When gaseous W(CO)4(PMe3)⁺ (doublet, cation of: tetracarbonyl(trimethylphosphine)tungsten) is calculated with ωB97X-D3(BJ), the highest Hirshfeld spin population on one carbonyl ligand is 0.18 and the Hirshfeld spin population on the trimethylphosphine ligand is 0.04.